Compound  Symmetry  Case  Theory  Remark  Result
Ti₃Bi  P6₃/mmc, hexagonal  -1% biaxial strain in the (0001) plane  PET-OMAD-S (machine-learned potential)  -  energy relative to the unstrained structure 2.160 meV per atom; average in-plane stress (tensile positive) -1.726 GPa
CaB2SnO6  R-3  at 8 GPa  AM05  -  me* 0.77 m_0
LiCH₃O₃  Pna2₁, orthorhombic  -1.5% biaxial strain in the (001) plane  PBE+D3(BJ)  -  theoretical smallest direct gap 5.219 eV
TiTa₂NbC₄  C2/m, monoclinic  +1% uniaxial strain along [100]  PET-MAD-S 1.6 (machine-learned potential)  -  energy relative to the unstrained structure 1.107 meV per atom; tension-positive uniaxial stress 3.270 GPa
Cd₇S₅Se₂  R3m, rhombohedral  +1% uniaxial strain along [1-100]  Stillinger-Weber (force field)  -  energy relative to the unstrained structure 0.765 meV per atom; tension-positive uniaxial stress 0.954 GPa
W2Mo3N5  P-6m2  -  MACE-MPA-0 (machine-learned potential)  -  E_f -0.35 eV/atom
TiTa  P3m1, trigonal  at 1.5 GPa  EAM (force field)  -  V/N 17.5 Å³ per atom
GeSi8C  Imm2  -  r²SCAN  doubtful: it includes the strain energy of another functional's geometry  E_f 0.18 eV/atom
VTiGe₂  P-6m2, hexagonal  -  GGA-PBEsol  -  V/N 15.0 Å³ per atom
PbGeSi₁₄  P-42m, tetragonal  +2% biaxial strain in the (100) plane  GGA-PBEsol  -  energy relative to the unstrained structure 7.275 meV per atom; average in-plane stress (tensile positive) 2.770 GPa
ordered W₀.₅Mo₀.₅O₃  P4cc, tetragonal  -0.75% uniaxial strain along [001]  GGA-PBEsol  doubtful  directionally averaged hole effective mass (harmonic mean) 1.787 m_0
MnNiBi₂  P-3m1, trigonal  -  GGA-PBEsol  -  magnetic moment per atom 1.00 μB/atom